Computed values

Within WC, hafnium tantalum tungsten silicide (Hf4TaW3Si4) (I-42m) (-2.25% (001) biaxial strain) (remark: doubtful) is found to have a near-Fermi-level density of states (DOS, window half-width ≈ 0.4 eV) of 0.450 states/eV per atom.
Within MS0, titanium oxide (Ti3O) (R-3c) is found to have a near-Fermi-level density of states (DOS, window half-width ≈ 0.4 eV) of 0.677 states/eV per atom.
Within AM05, tantalum niobium carbide (TaNb2C3) (P-6m2) is found to have a near-Fermi-level density of states (DOS, window half-width ≈ 0.4 eV) of 0.744 states/eV per atom.
MgIn2 intermetallic (Cmmm) was studied in AM05, where its near-Fermi-level density of states (DOS, window half-width ≈ 0.4 eV) equals 0.408 states/eV per atom.